CrFe6B2 in Immm, No. 71 | r²SCAN | magnetic moment: 1.20 Bohr magnetons per atom
LiSr2RuO6 in P21/c, No. 14 | r²SCAN | Li-site V_zz: 0.01 ×10²¹ V/m² | Sr-site V_zz: -1.70 ×10²¹ V/m² | EFG asymmetry parameter η at the Sr site: 0.01 | Sr quadrupolar coupling constant C_Q (absolute value): 12.5 MHz | highest Sr NQR frequency: 2.09 MHz | Ru-site V_zz: -0.41 ×10²¹ V/m²